Computed values

TiSn2Se6 in P-31m was studied in DFT-LDA, where its theoretical bandgap energy equals 0.00 eV.
Within rev-vdW-DF2, K3In2I5 in C2/m is found to have a theoretical bandgap energy of 2.28 eV.